Computed values

Within DFT (r2SCAN), Co-doped Σ5 (001) twist grain boundary in fcc Ir (substitutional at the most compressed Ir site, one solute per 0.74 nm²) (remark: this method missed its lab check) is found to have a segregation energy from a substitutional site in bulk Ir (negative if bound) of -0.15 eV.
Al at the coincidence interface of Ir(111) with N-terminated WC-type TaN(0001) (one solute atom per 1.02 nm², matched at 16:13 surface cells, rotated by 13.9°, TaN strained by 2.7% and 2.7%) was studied in DFT (PBEsol) (remark: not checked against measurements; an idealized interface, with no sites tried inside the TaN), where its segregation energy from a substitutional site in bulk Ir (negative if bound) (most stable site) equals -0.92 eV.